At the SevenNet-l3i5 (machine-learned potential) level, substitutional N on the O site (NO) (site 2 of 4) in ordered Hf0.25Zr0.5Ti0.25O2 (No. 3) (on 1 of 32 sublattice sites) shows a substitution energy of 4.9 eV.

According to DFT (LDA), substitutional O on the C site (OC) in Hf2InC MAX phase (on 1 of 8 sublattice sites) has a substitution energy of -3.5 eV.

At the PET-OMAD-S (machine-learned potential) level, substitutional Cl on the S site (ClS) in a sheet of TaS2 (on 1 of 24 sublattice sites) shows a substitution energy of -0.4 eV.

According to r2SCAN+rVV10, substitutional P on the Te site (PTe) (site 3 of 3) in ordered GaTe0.75Se0.25 (No. 164) (on 1 of 18 sublattice sites) (remark: doubtful: it includes the strain energy of another functional's geometry) has a substitution energy of 0.8 eV.

At the DFT (LDA) level, substitutional As on the Se site (AsSe) in β-InSe (No. 194) (on 1 of 16 sublattice sites) (remark: doubtful: it includes the strain energy of another functional's geometry) shows a substitution energy of 1.5 eV.

According to PET-MAD-S 1.6 (machine-learned potential), In substituting for Si (site 2 of 2) in SnSiGe2 (R3m) (1 in 8) has a substitution energy of -0.1 eV.

According to DFT-PBEsol, substitutional Se on the As site (SeAs) (next to 2 Ga and 2 In) in In2GaAs3 (No. 119) (on 1 of 15 sublattice sites) has a substitution energy of 0.0 eV.

According to PET-OMat-S (machine-learned potential), substitutional Ni on the Cr site (NiCr) in TiCrN2 (No. 123) (on 1 of 8 sublattice sites) has a substitution energy of 1.5 eV.

According to DFT-PBEsol, substitutional Bi on the Cd site (BiCd) in ordered Cd0.25Hg0.5Zn0.25Te (No. 82) (on 1 of 4 sublattice sites) has a substitution energy of 1.7 eV.

At the PET-OMAD-S (machine-learned potential) level, substitutional As on the S site (AsS) (site 7 of 7) in ordered W0.5Mo0.5S1.75Te0.25 (No. 1) (on 1 of 14 sublattice sites) (remark: doubtful: it includes the strain energy of another functional's geometry) shows a substitution energy of 1.4 eV.

According to RPBE, In substituting for Ge in HfGeO4 (Cmmm) (1 in 4) (remark: doubtful: it includes the strain energy of another functional's geometry) has a substitution energy of 1.3 eV.

At the DFT (LDA) level, substitutional In on the Sn site (InSn) (site 2 of 5) in NaSn2 (No. 12) (on 1 of 16 sublattice sites) (remark: doubtful: it includes the strain energy of another functional's geometry) shows a substitution energy of 0.1 eV.

According to PET-OMat-S (machine-learned potential), substitutional As on the Te site (AsTe) (site 1 of 2) in Pt3Se4Te2 (No. 156) (on 1 of 8 sublattice sites) (remark: doubtful: it includes the strain energy of another functional's geometry) has a substitution energy of 0.2 eV.

According to DFT-PBEsol, substitutional Al on the Ge site (AlGe) in Hf3Ge2 (No. 127) (on 1 of 12 sublattice sites) has a substitution energy of 1.1 eV.

At the PET-OMat-S (machine-learned potential) level, substitutional Sb on the Sn site (SbSn) (next to 2 Si and 2 Sn) in ordered Si0.5Ge0.125Sn0.375 (No. 3) (on 1 of 12 sublattice sites) shows a substitution energy of 0.2 eV.

At the SevenNet-0 (machine-learned potential) level, B substituting for C (site 2 of 2) in Zr5Al2C3 (C2/m) (1 in 9) shows a substitution energy of 0.9 eV.

At the DFT-PBE level, substitutional In on the Si site (InSi) in LuRu2Si2 (No. 139) (on 1 of 10 sublattice sites) shows a substitution energy of 2.8 eV.

According to DFT-PBEsol, substitutional C on the N site (CN) in cubic Cu3N (on 1 of 8 sublattice sites) (remark: doubtful) has a substitution energy of 1.2 eV.

At the DFT-PBEsol level, substitutional As on the N site (AsN) (site 2 of 3) in HfTiNbN3 (No. 5) (on 1 of 15 sublattice sites) (remark: doubtful) shows a substitution energy of 4.9 eV.

At the DFT (LDA) level, substitutional Si on the P site (SiP) (site 2 of 3) in ordered AlP0.75Sb0.25 (No. 1) (on 1 of 12 sublattice sites) (remark: doubtful: it includes the strain energy of another functional's geometry) shows a substitution energy of 2.2 eV.

At the PET-OMAD-S (machine-learned potential) level, substitutional Mo on the Zr site (MoZr) in ordered Hf0.5Zr0.5N (No. 166) (on 1 of 7 sublattice sites) shows a substitution energy of 3.5 eV.

At the SevenNet-0 (machine-learned potential) level, substitutional vanadium on the Ti site in TiSnS3Se (No. 156) (on 1 of 4 sublattice sites) (remark: doubtful: it includes the strain energy of another functional's geometry) shows a substitution energy of 1.5 eV.

At the r2SCAN+D3(BJ) level, substitutional As on the Se site (AsSe) (site 2 of 4) in WSSe (No. 156) (on 1 of 12 sublattice sites) (remark: doubtful: it includes the strain energy of another functional's geometry) shows a substitution energy of 1.6 eV.

At the PET-OMAD-S (machine-learned potential) level, In substituting for Ge in Ti4AlGeC2 (P-6m2) (1 in 4) shows a substitution energy of 0.9 eV.